methylated amorphous SiO2 (a model of SiOCH), with 2.8 Si-CH3 and 1.4 OH per nm², reaction OH* + CF3C2H4SH → C3H4F3S* + H2O, 1.45 nm² cell, gas at 10 Pa | transition-state theory on ωB97M-V//r²SCAN+rVV10 (remark: r2SCAN+rVV10 missed its lab check on sticking probabilities; one patch of a glass that a learned potential made; the slab may have a lower form) | activation energy for reaction out of the adsorbed state from the Arrhenius equation at 250 °C: 1.76 eV | lg(k/s⁻¹) for the reaction starting from the adsorbed state, 250 °C: -5.3 | common logarithm of the rate coefficient for the reverse process (per second) at 250 °C: 2.1 | log10 of the reaction probability per impingement at T = 250 °C: -16.5
bare Ru(0001), reaction HfCl4 → HfCl3* + Cl* at a full inhibitor layer of isopropanol (bound by iPrOH → C3H7O* + ½ H2; 3.8 per nm²), 1.57 nm² cell, gas at 10 Pa | transition-state theory on r²SCAN+rVV10 (remark: not checked against measurements; from a constrained structure, not a true saddle; the inhibitors move aside, over an unknown barrier; the top may be a constrained point on the way into the layer; with estimated vibrations) | activation energy for reaction out of the adsorbed state from the Arrhenius equation at 250 °C: 0.27 eV | log10(A / s⁻¹) for the reaction from the adsorbed state at 250 °C: 13.0 | lg(k/s⁻¹) for the reaction starting from the adsorbed state, 250 °C: 10.4 | common logarithm of the rate coefficient for the reverse process (per second) at 250 °C: -4.6 | log10 of the reaction probability per impingement at T = 250 °C: -2.9
a-Si3N4 with 4.3 NH2/nm² and 4.3 NH/nm², reaction [C2H3O2]* + HfCp2Cl2 → Cl* + [C2H3O2]Hf(C5H5)2Cl (HfCp2Cl2 = dichlorobis(cyclopentadienyl)hafnium) at a full inhibitor layer of acetic acid (bound by AcOH + NH2* → C2H3O2* + NH3; 4.3 per nm²), 1.16 nm² cell, gas at 10 Pa | transition-state theory on ωB97M-V//r²SCAN+rVV10 (remark: not checked against measurements; from a constrained structure, not a true saddle; its edge-sharing tetrahedra may be unusually reactive; one patch of a glass that a learned potential made; the slab has a lower form; with estimated vibrations) | activation energy for reaction out of the adsorbed state from the Arrhenius equation at 250 °C: 2.43 eV | lg(k/s⁻¹) for the reaction starting from the adsorbed state, 250 °C: -12.1 | log10 of the reaction probability per impingement at T = 250 °C: -20.4
H-capped silicon (100)-(2×1) surface, one H on each atom of the dimers, reaction [C4H10O3P]* + Ru(tmm)(CO)3 → [C4H10O3P]Ru(tmm)(CO)2* + CO (Ru(tmm)(CO)3 = tricarbonyl(trimethylenemethane)ruthenium) at a full inhibitor layer of butylphosphonic acid (bound by BuPO3H2 + H* → PC4H10O3* + H2; 5.1 per nm²), less one molecule per cell,, 1.18 nm² cell, gas at 10 Pa | transition-state theory on rev-vdW-DF2//r²SCAN+rVV10 (remark: not checked against measurements; from a constrained structure, not a true saddle; with estimated vibrations) | activation energy for reaction out of the adsorbed state from the Arrhenius equation at 250 °C: 2.38 eV | lg(k/s⁻¹) for the reaction starting from the adsorbed state, 250 °C: -8.5 | common logarithm of the rate coefficient for the reverse process (per second) at 250 °C: 10.8 | log10 of the reaction probability per impingement at T = 250 °C: -22.3